DFT results

BeBrCl (Ima2), -1% uniaxial strain along [001]
functional: GLLB-SC
remark: doubtful
hole mass (harmonic mean over directions): 4.133 m_e